Sc4SiTe3 (space group Pm-3m) | HSE | theoretical E_gap: 0.00 eV
Ta2MoWCo8 (space group No. 115) | r²SCAN | index of refraction n for 589 nm light: 2.587 | index of refraction n for 193 nm light: 1.318
Nb3Ru (space group No. 63), +2% (001) biaxial strain | PET-OMAD-S (machine-learned potential) | mean atomic volume: 16.7 Å3/atom
magnesium acetylide (space group No. 136), +0.8% (001) biaxial strain | HSE06+BSE | binding energy of the lowest Q = 0 exciton: 0.451 eV | 589 nm reflectivity: 12.61 % | index of refraction n for 589 nm light: 2.101
Hf2Ir2Co2InSi (space group No. 115) | PET-OMat-S (machine-learned potential) (remark: without LO-TO splitting) | ω_max(Γ): 248 1/cm
Ag2InF5 (space group No. 63), +0.5% (010) biaxial strain | r²SCAN | average electron effective mass: 0.51 m_0
TlAsP2O6 (space group No. 4) | MN15 | theoretical minimum direct band gap: 6.454 eV
Sc4As2Se3 (space group C2/m), +3% uniaxial strain along [010] | HSE | longest center-to-vertex distance in the As coordination polyhedron: 2.671 Å | average Poisson strain: -0.670 %
CdHgZn6Te8 (space group Cm), +3% uniaxial strain along [010], other dimensions held | r²SCAN | harmonic average of the effective mass of holes over crystal directions: 0.264 m_0 | strain energy Es: 5.759 meV atom⁻¹ | uniaxial stress σ (positive in tension): 2.075 GPa
Sc4RuNi2Zn (space group No. 166) | GGA-PBEsol | C33: 187.9 GPa | C44: 53.45 GPa | ν_VRH: 0.301 | longitudinal wave speed cL in a polycrystal: 5.565 km/s | speed of sound (shear waves, polycrystal): 2.969 km/s | elastic-constant Debye temperature TD: 391.1 K
chalcopyrite BeCN2 (space group I-42d) | r²SCAN | C33: 595.7 GPa | C44: 394.8 GPa | ν_VRH: 0.146 | longitudinal wave speed cL in a polycrystal: 14.91 km/s | speed of sound (shear waves, polycrystal): 9.602 km/s | elastic-constant Debye temperature TD: 1716 K
BaCoO2 (space group No. 67), +1.5% biaxial strain parallel to (010), zero out-of-plane strain | GGA-PBEsol | nearest-neighbor distance averaged over all atoms: 2.173 Å | shortest Ba–X distance (X in the first shell): 2.689 Å | longest center-to-vertex distance in the Ba coordination polyhedron: 3.289 Å